Computed values

Within r2SCAN+DMFT at 600 K with a fixed double counting, Cr₂CsTe₄ (P2/m) (remark: with mostly assumed scattering) is found to have a S²σ (paramagnetic, DMFT, T = 600 K) of 1.9 μW/(cm K²) and an electronic thermal conductivity κe in the paramagnetic state at 600 K from DMFT of 5.6 W/(m·K).
Within DFT-r2SCAN, SnGa₄Sb₂Te (I4̄) is found to have a volume of 29.4 Å³/atom.
Tm2SnTe (R-3m) was studied in r2SCAN+rVV10, where its formation energy equals -1.19 eV atom⁻¹.
Within r2SCAN+rVV10, CsRbS₂H₂ (I4/m) is found to have a formation energy of -0.94 eV atom⁻¹.
Within HSE06, without spin-orbit coupling, Sm2Si2O7 (P21/c) (wavelength: 193, thickness: 2000, diameter: 50, bias: 3, gap: HSE06, bands: semilocal, electron mobility: 19) (remark: with an input set by hand; 4f levels left out) is found to have a theoretical band gap energy Eg of the photodiode material of 6.50 eV.
Within DFT-r2SCAN, a (221) slab of CdAg₂SiTe₃S (Cm) is found to have an E_surf of 0.29 J/m2.
Within r2SCAN with independent particles and r2SCANh's gap, where absorption reaches 1 per μm, K₂Sb₄O₁₁ (C2/m) (gap: own, wavelength: 589, thickness: 500) (remark: 0.52 eV above the gap) is found to have an absorption onset (α = 1 μm⁻¹) of 4.36 eV.
NbCoLaCaO₆ (Pc) was studied in r2SCAN+U, where its incompressibility equals 158 GPa.
Within r2SCAN, of the electrons alone, at long wavelengths, SnPb₃Te₄ (P4/mmm) is found to have an optical birefringence of 0.054 and a refractive index of 5.314.
Within DFT-r2SCAN, GaZnAu₅ (Cmcm) is found to have a mass density of 15.34 g/cm^3, an energy relative to the most stable decomposition products of 23 meV/atom, a cohesive energy per atom of 3.19 eV atom⁻¹ and a DOS at EF of 0.27 per eV per atom.
Within DFT-r2SCAN, a (001) slab of BiTi₃Te (P4/nmm) is found to have an E_surf of 0.07 J/m2.
Within Boltzmann equation in the hybrid HSE06, 2H-CrCuO₂ is found to have a mean fractional phonon linewidth ⟨Γ/ω⟩ at T = 300 K from HSE06 of 0.6 %.